When triclinic CuK₆O₈Si₂ (P1̄, No. 2) is calculated with DFT (r2SCAN), the elastic constant (C11) is 57.4 GPa, the elastic constant (C12) is 29.0 GPa, the elastic constant (C13) is 24.9 GPa, the elastic constant (C22) is 74.9 GPa, the elastic constant (C23) is 34.9 GPa and the elastic constant (C33) is 82.4 GPa.
We ran r2SCAN+rVV10 on monoclinic C₁₃H₁₄CdCl₂N₂ (P2/c, No. 13) and found that its elastic constant (C11) is 45.0 GPa, its elastic constant (C12) is 26.3 GPa, its elastic constant (C13) is 8.4 GPa, its elastic constant (C22) is 34.7 GPa, its elastic constant (C23) is 11.2 GPa and its elastic constant (C33) is 19.8 GPa.
We ran r2SCAN+rVV10 on monoclinic C₁₆H₁₆N₂O₄Zn (P2/c, No. 13) and found that its elastic constant (C11) is 10.4 GPa, its elastic constant (C12) is 11.5 GPa, its elastic constant (C13) is 13.4 GPa, its elastic constant (C22) is 22.5 GPa, its elastic constant (C23) is 17.3 GPa and its elastic constant (C33) is 23.7 GPa.
When monoclinic CuPdSr₃ (P2₁/m, No. 11) is calculated with DFT (r2SCAN), the elastic constant (C44) is 17.7 GPa, the elastic constant (C55) is 10.5 GPa, the elastic constant (C66) is 11.7 GPa, the elastic constant (C15) is 9.8 GPa, the elastic constant (C25) is -4.5 GPa and the elastic constant (C35) is -2.0 GPa.
We ran r2SCAN+rVV10 on tetragonal cesium tetrachloropalladate(II) (Cs₂PdCl₄) (P4/mmm, No. 123) and found that its elastic constant (C11) is 21.1 GPa, its elastic constant (C12) is 4.3 GPa, its elastic constant (C13) is 11.7 GPa, its elastic constant (C33) is 22.9 GPa, its elastic constant (C44) is 10.2 GPa and its elastic constant (C66) is 6.6 GPa.
When Y3Mg2 (P4/mmm) is calculated with DFT (r2SCAN), the elastic constant (C11) is 60.9 GPa, the elastic constant (C12) is 27.8 GPa, the elastic constant (C13) is 38.5 GPa, the elastic constant (C33) is 52.7 GPa, the elastic constant (C44) is 44.4 GPa and the elastic constant (C66) is 38.1 GPa.
When orthorhombic GePd₃ (Cmcm, No. 63) is calculated with DFT (r2SCAN), the elastic constant (C11) is 160 GPa, the elastic constant (C12) is 152 GPa, the elastic constant (C13) is 144 GPa, the elastic constant (C22) is 210 GPa, the elastic constant (C23) is 146 GPa and the elastic constant (C33) is 242 GPa.
We ran DFT (r2SCAN) on monoclinic AgGeSr₂ (P2₁/m, No. 11) and found that its elastic constant (C44) is 24.5 GPa, its elastic constant (C55) is 16.3 GPa, its elastic constant (C66) is 21.4 GPa, its elastic constant (C15) is -0.1 GPa, its elastic constant (C25) is 0.7 GPa and its elastic constant (C35) is -1.1 GPa.
When monoclinic Al₃Ga₂O₈ (C2/m, No. 12) is calculated with DFT (r2SCAN), the elastic constant (C44) is 108 GPa, the elastic constant (C55) is 80.0 GPa, the elastic constant (C66) is 83.2 GPa, the elastic constant (C15) is 26.0 GPa, the elastic constant (C25) is -25.4 GPa and the elastic constant (C35) is -37.0 GPa.
We ran DFT (r2SCAN) on V4ZnC2Sb (P-6m2) and found that its elastic constant (C11) is 275 GPa, its elastic constant (C12) is 106 GPa, its elastic constant (C13) is 92.7 GPa, its elastic constant (C33) is 253 GPa and its elastic constant (C44) is 75.0 GPa.
When monoclinic GeLa₆P₂Te₃ (C2/m, No. 12) is calculated with r2SCAN+rVV10, the elastic constant (C46) is -10.1 GPa.
When tetragonal Co₂GeLa₂Si (P4mm, No. 99) is calculated with DFT (r2SCAN), the elastic constant (C11) is 137 GPa, the elastic constant (C12) is 20.8 GPa, the elastic constant (C13) is 41.9 GPa, the elastic constant (C33) is 59.1 GPa, the elastic constant (C44) is 22.9 GPa and the elastic constant (C66) is 74.4 GPa.
When monoclinic AgCaSbTe₃ (P2₁/m, No. 11) is calculated with r2SCAN+rVV10, the elastic constant (C46) is 0.3 GPa.
When Nd2(C2O4)(HPO3)2·4H2O (P-1) is calculated with DFT (r2SCAN), the elastic constant (C11) is 107 GPa, the elastic constant (C12) is 22.4 GPa, the elastic constant (C13) is 24.6 GPa, the elastic constant (C22) is 111 GPa, the elastic constant (C23) is 28.7 GPa and the elastic constant (C33) is 57.7 GPa.
We ran DFT (r2SCAN) on monoclinic Ga₃Pd₂Sr₂ (C2/m, No. 12) and found that its elastic constant (C46) is 1.0 GPa.
When orthorhombic GeLaNZn₂ (Cmcm, No. 63) is calculated with DFT (r2SCAN), the elastic constant (C44) is 68.3 GPa, the elastic constant (C55) is 36.5 GPa and the elastic constant (C66) is 38.6 GPa.
We ran DFT (r2SCAN) on tetragonal Ba₂In₃MgZn₄ (P4̄m2, No. 115) and found that its elastic constant (C11) is 81.1 GPa, its elastic constant (C12) is 13.8 GPa, its elastic constant (C13) is 34.4 GPa, its elastic constant (C33) is 65.1 GPa, its elastic constant (C44) is 21.5 GPa and its elastic constant (C66) is 21.1 GPa.
We ran r2SCAN+rVV10 on monoclinic FH₄NO₄SSn (P2₁/c, No. 14) and found that its elastic constant (C11) is 49.8 GPa, its elastic constant (C12) is 18.3 GPa, its elastic constant (C13) is 23.6 GPa, its elastic constant (C22) is 30.8 GPa, its elastic constant (C23) is 17.4 GPa and its elastic constant (C33) is 52.1 GPa.
We ran DFT (r2SCAN) on trigonal La₂Pt₆Si (P3̄m1, No. 164) and found that its elastic constant (C11) is 251 GPa, its elastic constant (C12) is 118 GPa, its elastic constant (C13) is 116 GPa, its elastic constant (C33) is 223 GPa, its elastic constant (C44) is 35.3 GPa and its elastic constant (C14) is 11.3 GPa.
We ran DFT (r2SCAN) on La2PdAu2 (C2/m) and found that its elastic constant (C46) is -2.1 GPa.
When monoclinic AsLa₄S₂Si (P2/m, No. 10) is calculated with r2SCAN+rVV10, the elastic constant (C44) is 59.1 GPa, the elastic constant (C55) is 57.7 GPa, the elastic constant (C66) is 44.7 GPa, the elastic constant (C15) is -22.4 GPa, the elastic constant (C25) is 19.6 GPa and the elastic constant (C35) is 0.1 GPa.
We ran DFT (r2SCAN) on La2Ag4Ga3Al (P-4m2) and found that its elastic constant (C11) is 122 GPa, its elastic constant (C12) is 49.0 GPa, its elastic constant (C13) is 75.8 GPa, its elastic constant (C33) is 103 GPa, its elastic constant (C44) is 39.7 GPa and its elastic constant (C66) is 25.5 GPa.
When cubic GaIrRhZn (F4̄3m, No. 216) is calculated with DFT (r2SCAN), the elastic constant (C11) is 341 GPa, the elastic constant (C12) is 170 GPa and the elastic constant (C44) is 116 GPa.
When Zr6ZnN (P-1) is calculated with DFT (r2SCAN), the elastic constant (C24) is 23.2 GPa, the elastic constant (C25) is -1.7 GPa, the elastic constant (C26) is 0.3 GPa, the elastic constant (C34) is 5.9 GPa, the elastic constant (C35) is -9.7 GPa and the elastic constant (C36) is 7.4 GPa.